First-principles data

Calculations on vacancy-assisted titanium migration in tetragonal Ru2Al3 in I4/mmm, No. 139 (substitutional on the Al site, paired with V_Al) with r2SCAN meta-GGA yield a net atomic charge of Ti from Bader analysis, lowest-energy state of 1.49 e, a magnetic moment of the titanium atom in the minimum-energy configuration of 0 Bohr magnetons, a relaxation volume in the lowest-energy state of -4.1 Å^3, a d_min(Ti-Ru) in the lowest-energy configuration of 2.65 Å and a d_min(Ti-Al) in the lowest-energy configuration of 2.77 Å.